{"formula": "GaTi3C", "sg": "#166", "case": "Ga-site Ge, 1 in every 7 substituted", "xc": "r²SCAN", "DOS near E_F (about ±0.4 eV) [states/eV per atom]": 0.666}
{"formula": "Al3AgLa12", "sg": "#123", "case": "neutral La vacancy (site 4 of 5), cell size N_atoms = 32", "xc": "PBEsol", "DOS near E_F (about ±0.4 eV) [states/eV per atom]": 1.218}
{"formula": "β-Ti3Au", "sg": "Pm-3n", "case": "Co substituting for Au, 25% Co", "xc": "vdW-DF-cx", "DOS near E_F (about ±0.4 eV) [states/eV per atom]": 1.234}
{"formula": "Mg2Pd9Au", "sg": "P4/mmm", "case": "Ga substituting for Au, 1 in 4", "xc": "PBEsol", "DOS near E_F (about ±0.4 eV) [states/eV per atom]": 0.844}
{"formula": "W3B2", "sg": "#127", "case": "neutral W vacancy (6-fold site), cell size N_atoms = 30", "xc": "r²SCAN", "DOS near E_F (about ±0.4 eV) [states/eV per atom]": 0.391}
{"formula": "Zr6C3O2", "sg": "#12", "xc": "r²SCAN", "DOS near E_F (about ±0.4 eV) [states/eV per atom]": 0.291}
{"formula": "WNbSe3Te", "sg": "#156", "xc": "HISS", "DOS near E_F (about ±0.4 eV) [states/eV per atom]": 0.377}
{"formula": "Bi5Y6Te", "sg": "#12", "xc": "r²SCAN", "DOS near E_F (about ±0.4 eV) [states/eV per atom]": 0.216}
{"formula": "1T-SiTe2", "case": "Si-site Se, 11.1% Se substitution", "xc": "HSE06+D3(BJ)", "DOS near E_F (about ±0.4 eV) [states/eV per atom]": 0.287}
{"formula": "Sc2IrCo", "sg": "Fm-3m", "xc": "r2SCAN+rVV10", "DOS near E_F (about ±0.4 eV) [states/eV per atom]": 0.376, "near-E_F spin polarization [%]": -5.46, "largest atomic spin magnetic moment [μB]": 1.256}
{"formula": "Pt2YGe2", "sg": "#129", "case": "neutral Ge vacancy (5-fold site), cell size N_atoms = 30", "xc": "HSE06", "DOS near E_F (about ±0.4 eV) [states/eV per atom]": 0.417}
{"formula": "Ga8Ag3Y3", "sg": "#12", "case": "Y-site Lu (17-fold site), 1 in every 6 substituted", "xc": "r²SCAN", "DOS near E_F (about ±0.4 eV) [states/eV per atom]": 0.263}
{"formula": "Ga2Cu2Y", "sg": "#129", "case": "neutral Ga vacancy (5-fold site), cell size N_atoms = 30", "xc": "HSE06", "DOS near E_F (about ±0.4 eV) [states/eV per atom]": 0.418}
{"formula": "AlTi2C MAX phase", "case": "Ti-site Cd, 1 in every 16 substituted", "xc": "LDA", "DOS near E_F (about ±0.4 eV) [states/eV per atom]": 0.483}
{"formula": "Ta3B2", "sg": "#127", "case": "B-site Se, 1 in every 12 substituted", "xc": "r²SCAN", "DOS near E_F (about ±0.4 eV) [states/eV per atom]": 0.236}
{"formula": "Cu6TaTi2", "sg": "#191", "case": "Cu-site Li, 8.33% Li substitution", "xc": "HSE06", "DOS near E_F (about ±0.4 eV) [states/eV per atom]": 0.432}
{"formula": "W3VCN3", "sg": "#156", "xc": "HSE06", "DOS near E_F (about ±0.4 eV) [states/eV per atom]": 0.361}
{"formula": "fluorite-type In2Pt", "case": "In-site Ta, 6.25% Ta substitution", "xc": "r²SCAN", "remark": "doubtful: the k-mesh, or the interpolation on it, may be too coarse", "DOS near E_F (about ±0.4 eV) [states/eV per atom]": 0.460}
{"formula": "MnS2", "sg": "Pm", "case": "neutral Cu interstitial, 24-atom cell", "xc": "rVV10", "DOS near E_F (about ±0.4 eV) [states/eV per atom]": 0.457, "near-E_F spin polarization [%]": 7.92, "total magnetization of the cell [μB]": 0.166, "largest atomic spin magnetic moment [μB]": 2.644}
{"formula": "BiSn5Se6", "sg": "#12", "xc": "r²SCAN", "DOS near E_F (about ±0.4 eV) [states/eV per atom]": 0.291}
{"formula": "W3VS7Se", "sg": "P3m1", "xc": "rVV10", "DOS near E_F (about ±0.4 eV) [states/eV per atom]": 0.167, "near-E_F spin polarization [%]": -31.08, "largest atomic spin magnetic moment [μB]": 0.759}
{"formula": "Ca2MgAu3Al4", "sg": "P-4m2", "case": "neutral H interstitial, 30-atom cell", "xc": "r²SCAN", "DOS near E_F (about ±0.4 eV) [states/eV per atom]": 0.435}
{"formula": "RuTiSr3O7", "sg": "#107", "case": "neutral O vacancy (next to 2 Ru), cell size N_atoms = 48", "xc": "PBEsol", "DOS near E_F (about ±0.4 eV) [states/eV per atom]": 0.266, "near-E_F spin polarization [%]": -10.11, "total magnetization of the cell [μB]": 2.447, "largest atomic spin magnetic moment [μB]": 0.801}
{"formula": "W3TaS2Se6", "sg": "#6", "case": "neutral Se-on-W antisite (site 2 of 3), cell size N_atoms = 24", "xc": "r2SCAN+rVV10", "DOS near E_F (about ±0.4 eV) [states/eV per atom]": 0.168}